Simulation summary

Compound & Symmetry & Case & Theory & Remark & Result \\
\hline
amorphous Al2O3 surface with an OH density of 7.2 nm⁻² & - & reaction [C6H6N]* + W(CO)6 → [C6H6N]W(CO)5* + CO at a full inhibitor layer of aniline (bound by aniline + OH* → C6H6N* + H2O; 4.5 per nm²), less one molecule per cell,, A = 1.11 nm² per cell & rev-vdW-DF2//r²SCAN+rVV10 & not checked against measurements; one patch of a glass that a learned potential made; the slab has a lower form & transition-state energy (relative to the separated reactants) 1.61 eV; activation barrier (from the adsorbed state) 2.03 eV; reaction energy (from the separated reactants to the adsorbed products) 0.83 eV; reaction energy (from the separated reactants to the separated products) 0.84 eV \\
amorphous ZrO2 between TiN(001) electrodes & - & Ti atom (bonded to 5 N at 2.08 to 2.13 Å and 1 O at 2.13 Å; in the electrode's outer plane) in a stack & LAK ΔSCF on r²SCAN geometries & atoms' shifts narrowly missed their lab check; one small model of the interface; the stack has a lower, rebuilt form & core-level Ti 2p3/2 binding energy (from the Fermi level, calibrated to one measured line) 455.29 eV; core-level Ti 2p binding-energy shift (relative to the mean line inside the electrode) 0.30 eV \\
gas-phase reaction Al(CH3CH(CH3)O)(CH3)2 → AlH(CH3)2 + CH3C(CH3)O & - & - & ωB97M(2)//PBE0-D3(BJ) & the same calculation in ωB97M-V missed its lab check & reaction enthalpy at 298 K 188.3 kJ/mol \\
gas-phase dissociation MoEtCl → MoCl + C2H5 & - & - & r²SCAN-D4//ωB97X-D3(BJ) & not checked against measurements & bond dissociation energy at 0 K 2.37 eV \\
NO adlayer on Si-terminated CoSi2(111) & - & in-plane cell area 1.12 nm² & RPBE//rev-vdW-DF2 & not checked against measurements; the surface itself rearranges; at best metastable in rev-vdW-DF2 & mean adsorption energy per adsorbate (negative if bound) (8.1 per nm²) -1.23 eV \\
beta-gallia & - & As_Ga defect, octahedrally coordinated Ga site, q = +2, without phonon-carrier scattering, orientation-averaged & r²SCAN + T-matrix and Boltzmann transport & this method missed its lab check on dopants that give free carriers; the defect's scattering is probably a little low & threshold defect concentration (lowering the lattice thermal conductivity at 300 K by 10%) 1.3e+20 cm⁻³ \\
(0001) surface of cobalt carrying 1.2 Cl per nm² on the terrace & - & etch step *CoCl + *Cl → CoCl2(g) (the Co is an adatom, and takes Cl from the terrace), surface area of 0.84 nm² per cell & r²SCAN+rVV10 & not checked against measurements & reaction energy (to the adsorbed products, before desorption) 0.10 eV \\
amorphous oxide with a metal composition of In:Ga:Zn = 2:1:1 & - & In atom (bonded to 5 O at 2.04 to 2.36 Å), no defects, quench #4 & r²SCAN with semicore states & such values missed their lab check, which had only other elements; a learned potential made the glass & quadrupole coupling C_Q of ¹¹⁵In -357 MHz \\
(OH + H)/Si(100)-(2×1) (one pair per dimer, all OH on one side of the row) & - & F atom (bonded to Si of the surface; accepting an H bond from O) of reacted NF3 (split into N (on Si) and 3 × F (on Si)), at a coverage of 0.85/nm² & PBEsol ΔSCF on r²SCAN+rVV10 geometries & other products may be lower & core-level F 1s binding energy (from the vacuum level of the adsorbate-free surface, calibrated to one measured line) 689.42 eV \\
intermediate in the aqueous oxidation of the Si-H bond of SiF3-H by peracetic acid & - & 3 further explicit waters, etchant at 1 mol/L, multistep oxidation; at this point: adduct & B3LYP-D4/C-PCM & - & Si-H distance (bond to the leaving group) 1.477 Å; Si-O distance (new bond) 1.809 Å; angle between the new bond and the bond to the leaving group 82 degrees \\
Cu (copper) & Fm-3m, #225 & V substituting for Cu at an intrinsic stacking fault (ISF) on (111) & r²SCAN & this method missed its lab check & change in the fault energy per 1% of sites (estimated for a dilute random solution) 0.4 mJ/m² \\
hydrolytic Si–N scission by liquid H2O in a Si(NH2)2F-NHSiH3 cluster representing silicon nitride & - & no further explicit waters, etchant at 1 mol/L, associative path & r²SCAN-D4/SMD//B3LYP-D4 & this method missed its lab check; the change with temperature is unreliable; probably overstates the barrier, as another protonated group would leave first; ωB97M-V's Si-N barriers are far below those from measured etch rates & log10 of the Eyring rate per bond in s⁻¹ (80 °C, in pure water) -2.5; log10 of the Eyring rate per bond in s⁻¹ (160 °C, in pure water) 0.3 \\